According to DFT-r2SCAN, tetragonal Sc2MnZnC in P4/mmm has a states at the Fermi level of 0.51 per eV per atom. According to DFT-r2SCAN, orthorhombic BaPtCuGa5 in Imm2 has a states at the Fermi level of 0.34 per eV per atom. According to DFT-r2SCAN, orthorhombic Sr2Pd3Al5 in Ibam has a states at the Fermi level of 0.42 per eV per atom. At the DFT-r2SCAN level, rhombohedral LaPt2Zn in R-3m shows a states at the Fermi level of 0.29 per eV per atom. At the DFT-r2SCAN level, tetragonal CaCo4Sn6 in I-42m shows a states at the Fermi level of 0.42 per eV per atom. At the r2SCAN+rVV10 level, orthorhombic La4As3S in Cmmm shows a states at the Fermi level of 0.25 per eV per atom. At the DFT-r2SCAN level, orthorhombic Zn5GaAl2 in Immm shows a states at the Fermi level of 0.31 per eV per atom. According to DFT-r2SCAN, hexagonal Ti6RhSe2 in P-62m has a states at the Fermi level of 0.59 per eV per atom. At the DFT-r2SCAN level, monoclinic UFeGe in P21/m shows a states at the Fermi level of 0.57 per eV per atom. According to DFT-r2SCAN, tetragonal Mg5AlSn4 in P4/mmm has a states at the Fermi level of 0.36 per eV per atom. According to DFT-r2SCAN, Hf2Co12P7 in P-6 has a states at the Fermi level of 0.29 per eV per atom. At the DFT-r2SCAN level, tetragonal Ba2MgPt4In3 in P-4m2 shows a states at the Fermi level of 0.47 per eV per atom. At the DFT-r2SCAN level, hexagonal CaMn2Al9 in P6/mmm shows a states at the Fermi level of 0.20 per eV per atom. According to DFT-r2SCAN, La5Cu4Zn in P4/mmm has a states at the Fermi level of 0.81 per eV per atom. According to DFT-r2SCAN, orthorhombic Sc5Rh6Zn in Immm has a states at the Fermi level of 0.27 per eV per atom. According to DFT-r2SCAN, monoclinic La8CoAu2 in C2/m has a states at the Fermi level of 0.92 per eV per atom. At the DFT-r2SCAN level, YSc4Ga5 in P4/mmm shows a states at the Fermi level of 0.41 per eV per atom. According to r2SCAN+U, CuRh3O6 in Cmmm has a states at the Fermi level of 0.43 per eV per atom. At the DFT-r2SCAN level, Mg3Ag4Ge in I4/mmm shows a states at the Fermi level of 0.22 per eV per atom. According to DFT-r2SCAN, tetragonal Sr2MgRh3As4 in P-4m2 has a states at the Fermi level of 0.47 per eV per atom. At the DFT-r2SCAN level, hexagonal Sc3PdPt2Ga3 in P-62m shows a states at the Fermi level of 0.58 per eV per atom. At the DFT-r2SCAN level, hexagonal Y3Mg3RhPdCu in P-6 shows a states at the Fermi level of 0.75 per eV per atom. At the DFT-r2SCAN level, hexagonal ScTi5 in P-62m shows a states at the Fermi level of 0.80 per eV per atom. According to DFT-r2SCAN, La3Mg2In3 in Immm has a states at the Fermi level of 0.52 per eV per atom.